{"compound": "Ba2BiTaO6", "space_group": "C2/m", "system": "Ni substituting for Bi, 1 in 4", "method": "optPBE-vdW", "remark": "doubtful: the moment doesn't fit the electron count, so bands are partly filled on this k-mesh", "net spin moment of the cell [μB]": 1.889, "largest spin moment on one atom [μB]": 1.564}
{"compound": "Sc3GaN4 (scandium gallium nitride)", "space_group": "C2/m", "system": "neutral V(Ga), 32-atom cell", "method": "DFT (LDA)", "remark": "doubtful", "net spin moment of the cell [μB]": 0.000, "largest spin moment on one atom [μB]": 0.000}
{"compound": "B7P2As3Sb2", "space_group": "R3m", "system": "Ni(B) (next to 1 As and 3 P), 1 in 28", "method": "DFT-PBEsol", "remark": "doubtful: the moment doesn't fit the electron count, so bands are partly filled on this k-mesh", "net spin moment of the cell [μB]": 0.625, "largest spin moment on one atom [μB]": 0.214}
{"compound": "cadmium indate", "space_group": "I4_1/amd", "system": "Cr(In), 1 in 8", "method": "DFT-r2SCAN", "net spin moment of the cell [μB]": 3, "largest spin moment on one atom [μB]": 2.622}
{"compound": "In4Al3P5Sb2", "space_group": "Cm", "system": "neutral V(In) (site 3 of 4), 42-atom cell", "method": "AM05", "remark": "doubtful: the moment doesn't fit the electron count, so bands are partly filled on this k-mesh", "net spin moment of the cell [μB]": 0.639, "largest spin moment on one atom [μB]": 0.041}
{"compound": "Hf3ZrO8", "space_group": "Pm", "system": "P substituting for O (site 2 of 8), 1 in 16", "method": "DFT-PBEsol", "net spin moment of the cell [μB]": 1, "largest spin moment on one atom [μB]": 0.379}
{"compound": "CaNi2P2O8", "space_group": "R-3", "system": "neutral V(O) (3-fold site), 52-atom cell", "method": "DFT-r2SCAN", "net spin moment of the cell [μB]": 0.000, "largest spin moment on one atom [μB]": 1.698}
{"compound": "pyrochlore lanthanum stannate", "system": "H(O) (next to 4 La), 1 in 28", "method": "r2SCAN+D3(BJ)-ATM", "remark": "doubtful: the moment doesn't fit the electron count, so bands are partly filled on this k-mesh", "net spin moment of the cell [μB]": 0.889, "largest spin moment on one atom [μB]": 0.056}
{"compound": "SrSeO3", "space_group": "Pnma", "system": "Sb substituting for Se, 12.5% Sb", "method": "WC", "net spin moment of the cell [μB]": 1, "largest spin moment on one atom [μB]": 0.292}
{"compound": "SrAsH", "space_group": "P2_1/m", "system": "Si(As), 1 in 16", "method": "DFT-r2SCAN", "net spin moment of the cell [μB]": 1, "largest spin moment on one atom [μB]": 0.067}
{"compound": "Cs2La2SSe3", "space_group": "P3m1", "system": "As substituting for Se (site 2 of 3), 8.33% As", "method": "PBEsol+D3", "net spin moment of the cell [μB]": 1, "largest spin moment on one atom [μB]": 0.640}
{"compound": "Y3AlC (yttrium aluminum carbide)", "space_group": "Pm-3m", "system": "Zn(Al), 1 in 8", "method": "DFT-PBEsol", "remark": "doubtful", "net spin moment of the cell [μB]": 0.400, "largest spin moment on one atom [μB]": 0.077}
{"compound": "Ga2PAs", "space_group": "P-4m2", "system": "neutral As vacancy, 32-atom cell", "method": "DFT-PBEsol", "remark": "doubtful", "net spin moment of the cell [μB]": 0.246, "largest spin moment on one atom [μB]": 0.024}
{"compound": "Cu2SiS3", "space_group": "Cmc21", "system": "V substituting for Si, 1 in 6", "method": "DFT-PBEsol", "net spin moment of the cell [μB]": 1, "largest spin moment on one atom [μB]": 0.922}
{"compound": "Pd2In3 intermetallic", "space_group": "P-3m1", "system": "Mn(Pd), 1 in 12", "method": "BEEF-vdW", "net spin moment of the cell [μB]": 3.518, "largest spin moment on one atom [μB]": 3.482}
{"compound": "GeAl2O4", "space_group": "Ama2", "system": "Cd(Al), 1 in 12", "method": "DFT-PBEsol", "net spin moment of the cell [μB]": 1, "largest spin moment on one atom [μB]": 0.186}
{"compound": "La3Mn2Sb3O14", "space_group": "R-3m", "system": "Bi(Sb), 1 in 6", "method": "DFT-r2SCAN", "net spin moment of the cell [μB]": 18, "largest spin moment on one atom [μB]": 4.389}
{"compound": "Mg3Zn3S4Se2", "space_group": "Cm", "system": "As(Se) (next to 2 Mg and 2 Zn), 1 in 6", "method": "EV93", "net spin moment of the cell [μB]": 0.995, "largest spin moment on one atom [μB]": 0.335}
{"compound": "CsCu3O2", "space_group": "P-3m1", "system": "Pt substituting for Cu, 11.1% Pt", "method": "DFT-PBEsol", "remark": "doubtful: the moment doesn't fit the electron count, so bands are partly filled on this k-mesh", "net spin moment of the cell [μB]": 0.587, "largest spin moment on one atom [μB]": 0.158}
{"compound": "Cd2SnO4", "space_group": "Pbam", "system": "Cu substituting for Sn, 1 in 4", "method": "DFT-r2SCAN", "net spin moment of the cell [μB]": 1, "largest spin moment on one atom [μB]": 0.465}
{"compound": "Ga3AlSiO8", "space_group": "Cm", "system": "P(O) (site 6 of 8), 1 in 16", "method": "TM", "net spin moment of the cell [μB]": 1, "largest spin moment on one atom [μB]": 0.330}
{"compound": "SrIr2P2 (strontium iridium phosphide)", "space_group": "P3_2", "system": "Fe(Ir) (site 1 of 2), 1 in 18", "method": "mBEEF", "remark": "doubtful: the run may have ended in a false, metastable or unconverged electronic or spin state", "net spin moment of the cell [μB]": 0.373, "largest spin moment on one atom [μB]": 0.291}
{"compound": "MgGa2SnN4 (magnesium gallium tin nitride)", "space_group": "Pm", "system": "neutral V(Mg), 32-atom cell", "method": "DFT-r2SCAN", "net spin moment of the cell [μB]": 2, "largest spin moment on one atom [μB]": 0.661}
{"compound": "Mg2ScNbO6 (magnesium scandium niobium oxide)", "space_group": "R3", "system": "Sn(Nb), 1 in 4", "method": "TM", "net spin moment of the cell [μB]": 1, "largest spin moment on one atom [μB]": 0.094}
{"compound": "orthorhombic calcium titanate", "system": "Ta(Ti), 12.5% Ta", "method": "HLE16", "remark": "doubtful: the moment doesn't fit the electron count, so bands are partly filled on this k-mesh", "net spin moment of the cell [μB]": 0.778, "largest spin moment on one atom [μB]": 0.196}
{"compound": "Bi2MnNiO6 (bismuth manganese nickel oxide)", "space_group": "P2_1/c", "system": "neutral F(i), 40-atom cell", "method": "DFT-PBEsol", "net spin moment of the cell [μB]": 19, "largest spin moment on one atom [μB]": 2.568}
{"compound": "cesium strontium fluoride", "space_group": "P4/mbm", "system": "neutral Cs(i), 30-atom cell", "method": "DFT-r2SCAN", "remark": "doubtful: the moment doesn't fit the electron count, so bands are partly filled on this k-mesh", "net spin moment of the cell [μB]": 0.889, "largest spin moment on one atom [μB]": 0.114}
{"compound": "Ba3SrNb2O9", "space_group": "P-3m1", "system": "Re substituting for Nb, 25% Re", "method": "r2SCAN+rVV10", "net spin moment of the cell [μB]": 2}
{"compound": "Li2Ba2ZrS5", "space_group": "C2/m", "system": "Pt substituting for Li, 1 in 6", "method": "DFT-PBEsol", "net spin moment of the cell [μB]": 1, "largest spin moment on one atom [μB]": 0.317}
{"compound": "RbLi2InCl6", "space_group": "R-3", "system": "neutral H interstitial, 30-atom cell", "method": "DFT (LDA)", "net spin moment of the cell [μB]": 1, "largest spin moment on one atom [μB]": 0.451}
{"compound": "CsSn2Br5 (cesium tin bromide)", "space_group": "Fmmm", "system": "neutral V(Br) (4-fold site), 32-atom cell", "method": "DFT-PBEsol", "remark": "doubtful", "net spin moment of the cell [μB]": 0.290, "largest spin moment on one atom [μB]": 0.076}
{"compound": "wadsleyite (magnesium orthosilicate)", "system": "Mo(Mg) (site 2 of 3), 1 in 16", "method": "DFT-PBEsol", "net spin moment of the cell [μB]": 2}